Compound	Space group	System	Functional	Remark	Result
titanium carbide	Fm-3m, no. 225	vacancy-mediated migration of Zn, C-site species + V_C pair, chemical-potential range cut off by elemental precipitation or spontaneous vacancies, stability against other compounds not imposed	optB86b-vdW on r2SCAN geometries	the same calculation in r2SCAN missed its lab check; diffusion in real samples may be far faster	Ea for diffusion, equilibrium cv, Ti-rich 2.76 eV; Ea for diffusion, equilibrium cv, C-rich 3.62 eV
the gas-phase dissociative ionization e⁻ + Zr(GeH3)Cl3 → ZrCl3⁺ + GeH3 + 2 e⁻	-	-	PBE0-D3(BJ)//ωB97X-D3(BJ)	not checked against measurements	thermodynamic threshold energy at 0 K 10.13 eV
the reaction Al(CH3)3* + MoOCl3* → Al(CH3)3Cl* + MoOCl2* on Mo(110)	-	-	harmonic transition-state theory on r2SCAN+rVV10//rev-vdW-DF2	the same calculation in rev-vdW-DF2 missed its lab check on barriers; only an estimate, as no saddle converged	log10 k_fwd (s⁻¹ per site, unit coverages) at 200 °C 1.0; log10 k_fwd (s⁻¹ per site, unit coverages) at 300 °C 3.2; log10 k_fwd (s⁻¹ per site, unit coverages) at 400 °C 4.8
gas-phase reaction Pt(CH3)2(cod) → Pt(CH3)2 + cod	-	cod: 1,5-cyclooctadiene	a collision-limit estimate on r2SCAN-D4//PBE0-D3(BJ) with Lindemann falloff	not checked against measurements	upper bound on the rate constant as log10(k/s⁻¹), 300 °C, 100 Pa N2 -1.4
rupture of the Si–N linkage upon HF2⁻ attack on Si(NH2)3–N(SiH3)2 (a molecular model of silicon nitride) in aqueous media	-	with 3 extra explicit water molecules and 1 M etchant, via an associative route other than the lowest route identified	ωB97M-V/SMD//B3LYP-D4	this method missed its lab check; ωB97M-V's Si-N barriers are far below those from measured etch rates	overall free-energy barrier ΔG‡ (25 °C, largest climb from the reactants or any earlier minimum) 88.2 kJ mol⁻¹
reaction Ni(Cp)* → Ni* + (Cp)* on Al/Ni-terminated NiAl(110) precovered with 12.8 Al per nm²	-	in-plane cell area 0.94 nm²	harmonic transition-state theory on optB88-vdW//rev-vdW-DF2	the same calculation in rev-vdW-DF2 missed its lab check on clean surfaces' barriers; the surface itself rearranges; the barrier may be too high, as the path starts above the reactants' lowest state; the saddle is mainly another motion than the bond's breaking	log10 of the reverse rate coefficient in s⁻¹ per surface site at 300 °C, for unit coverages of the reacting species 3.0
phosphorus at the (11-21)[1-100] symmetric tilt grain boundary in hcp ruthenium	-	solute on the Ru site 0.7 Å away from the interface plane, boundary area of 0.84 nm² per solute atom	r²SCAN	this method missed its lab check	segregation energy ΔE_seg from a bulk Ru substitutional site (negative if bound) -1.17 eV
molecule of O2 occupying an interstice of an amorphous InGaZnO4 network quenched at 270 kelvin per picosecond	-	next to a void, where at charge 0 it settles as molecular O2 in the triplet state, both O atoms lacking bonds to metal cations	HSE06 (relaxed in HSE06)	a learned potential made the glass; not checked against measurements, and a related check on crystals missed; one site in one model	transition level (0/2-) below Ec 0.27 eV; acceptor level (0/1-) below Ec 0.28 eV; double acceptor level (1-/2-) below Ec 0.26 eV